Crystal; Symmetry; System; Functional; Remark; Result
ZrCo3Si2; P6/mmm; -; SOGGA11; -; mean density of states in a window of roughly ±0.4 eV centred on EF 0.691 states/eV per atom
ScRh6P4; P-6; Pt atom occupying a Rh lattice site (Pt_Rh) (11-fold site), 1 in 18; r2SCAN+SOC; doubtful: it includes the strain energy of another functional's geometry; substitution energy E_sub 0.63 eV
OsTlOCl4; C2/m; two-dimensional (2D) nanosheet, 1 layer; DFT (r2SCAN); doubtful; mean density of states in a window of roughly ±0.2 eV centred on EF 0.448 states/eV per atom
Ca2PtSi; R3m; Ir atom occupying a Pt lattice site (Ir_Pt), 1 in 7; DFT (PBEsol); -; mean density of states in a window of roughly ±0.4 eV centred on EF 0.690 states/eV per atom
MnSbTe; P21/c; (001) surface, 8.9 Å film; WC; doubtful; "mean density of states in a window of roughly ±0.2 eV centred on EF 0.522 states/eV per atom; spin polarization near the Fermi level 7.93 %; largest local magnetic moment (spin contribution) 3.140 μB"
Y2IrNiAl; Imm2; (100) surface, 6.2 Å film; DFT (r2SCAN); -; vacuum work function 3.34 eV
SnPt2S2Se4; C2/m; -; hybrid DFT (HSE06); -; "calculated largest energy gap near the Fermi level 1.042 eV; calculated HOMO-LUMO energy gap ΔEHL 1.042 eV"
Y8As3Te4S; R-3m; neutral antisite S on the Te sublattice (S_Te) (site 1 of 2), 32-atom cell, from the pure elements; DFT-LDA; doubtful: it includes the strain energy of another functional's geometry; defect formation enthalpy ΔHf -0.48 eV
ZrTiTe3; P-1; Br atom occupying a Te lattice site (Br_Te) (4-fold site), 1 in 18; AM05; -; mean density of states in a window of roughly ±0.4 eV centred on EF 0.765 states/eV per atom
Y4BiAs2Se; P2/m; neutral vacancy on the As sublattice (V_As) (site 1 of 2), 32-atom cell; DFT (PBEsol); -; mean density of states in a window of roughly ±0.4 eV centred on EF 0.331 states/eV per atom
RbNaCuP; P21/m; -; MACE-MPA-0 (machine-learned potential); -; bulk modulus 18 GPa
Ag3NbSe3Te; R3m; -; DFT (PBEsol); -; average volume per atom 28.7 A^3/atom